Computed values

KGaPH [No. 156], As replacing P, 16.7% As doping; DFT (LDA); computed largest gap near EF 1.444 eV; computed energy of the lowest unoccupied state relative to the highest occupied state 1.444 eV